Calculated properties

compound; space group; theory; offset of the lowest direct bandgap above the fundamental bandgap in one-shot GW before excitonic corrections [eV]
K2NiF4-type calcium orthogermanate; -; G₀W₀@r²SCAN; 0.53
LiBe4In4Al5Si6N20; #7; G₀W₀@r²SCAN; 0.17
GaAlS3; #9; G₀W₀@r²SCAN; 0.02
MgCd3Te4; #215; G₀W₀@r²SCAN; 0.00
CsMgCl3·6H2O; C2/c; G₀W₀@r²SCAN; 0.00